| formula | system | functional | remark | E_B(Pd 3d5/2) (E_F = 0, calibrated to one experimental line) [eV] | ΔBE(Pd 3d5/2) vs. the substrate peak [eV] |
|---|---|---|---|---|---|
| bare Pd(111) slab | surface Pd atom (bonded to H and 9 Pd; level with the adsorbate-free surface's top heavy atom; one of 2 alike) beside reacted HCl (split into Cl (on Pd) and H (on Pd)), adsorbate coverage of 0.95 per nm² | RPBE ΔSCF on r2SCAN+rVV10 geometries | other products may be lower | 335.02 | -0.06 |